First-principles data

TaIrGe [P-42m, #111] by DFT-r2SCAN → density of states within about 0.4 eV of the Fermi level 0.166 states/eV per atom, energy relative to the F-43m order 249.8 meV/atom
InB3N3P [Amm2, #38], external pressure of 4 GPa by vdW-DF3-opt2 → density of states within about 0.2 eV of the Fermi level 0.334 states/eV per atom
Zr2FeIr2CoAl2 [P-4m2, #115] by DFT-r2SCAN → net magnetic moment 0.12 μB per atom
Pd2S3 [R-3m, #166] by DFT-HSE06 → density of states within about 0.2 eV of the Fermi level 0.450 states/eV per atom